DFT results

Hf2Se4SnTe2 (space group P3m1, trigonal), at the lattice parameters of Hf2TiSe4Te2 by rVV10 => DOS within ~0.2 eV of E_F 0.307 states/eV per atom
NbMo3 (space group Fm-3m) by DFT-r2SCAN => lattice parameter along the a axis 6.368 angstrom, mass per unit volume 9.795 g cm⁻³, mean NN distance 2.757 angstrom
GeNb6Pt (space group Pm-3, cubic) by LAK => V/N 18 Å^3/atom
V2PtS4Se2 (space group C2/m) by DFT-r2SCAN (remark: doubtful: it includes the strain energy of another functional's geometry) => ΔH_f -0.8 eV/atom
SbSc2Se (space group P4/mmm, tetragonal) by DFT-PBEsol => c13 23.90 GPa, c33 195.2 GPa, c44 30.40 GPa, Hill-averaged Poisson ratio 0.260, longitudinal wave velocity of the polycrystalline aggregate 5.061 km s⁻¹, transverse elastic wave velocity in the polycrystal 2.882 km s⁻¹
AlBP2 (space group Cm, monoclinic) by PET-OMAD-S (machine-learned potential) => longitudinal wave velocity of the polycrystalline aggregate 8.725 km s⁻¹, transverse elastic wave velocity in the polycrystal 5.097 km s⁻¹, Θ_D (elastic) 672.7 K
LiTaN2 (space group R-3m) by DFT (LDA) => calculated smallest valence-to-conduction band gap at the same k-point 1.858 eV
BiLaNa2S4 (space group P2/m, monoclinic), +1.5% axial strain along [100] at fixed cross-section by DFT-r2SCAN => mean NN distance 2.887 angstrom, d_min(La–first shell) 2.886 angstrom, d_max from La to its first coordination shell 2.904 angstrom
RuTi2V2 (space group R-3m, rhombohedral) by SCAN+rVV10 => V/N 14 Å^3/atom
Al3GaRh4 (space group P4/mmm, tetragonal) by DFT-PBEsol => DOS within ~0.2 eV of E_F 0.324 states/eV per atom, isotropic shear modulus μ (Hill approximation) 101.1 GPa, Hill Young's modulus E_H 261.9 GPa, c11 357.1 GPa, c12 127.9 GPa, c13 158.7 GPa
NO2SrV (space group P4mm, tetragonal) by DFT-PBEsol (remark: doubtful) => static relative permittivity 89
Ba2O4Ta (space group I4/mmm, tetragonal), under 6 GPa by SevenNet-0 (machine-learned potential) => lowest zone-center optical phonon frequency (negative if imaginary) 85.49 cm-1
AsPdSr (space group P6_3/mmc, hexagonal) by DFT (LDA) => V/N 22 Å^3/atom
LaRh2B2C (space group I4/mmm) by DFT-HSE06 => DOS within ~0.2 eV of E_F 0.242 states/eV per atom
AuC2Sc (space group Amm2, orthorhombic), at the lattice parameters of ScNiC2 by DFT-r2SCAN => mean NN distance 1.746 angstrom, avg. NN distance at the Au site (4 neighbors) 1.919 angstrom
Pt2ScSrZn (space group I-4m2, tetragonal) by DFT-r2SCAN => ρ_0 × λ (∥ c) 15.76 10⁻¹⁶ Ω m²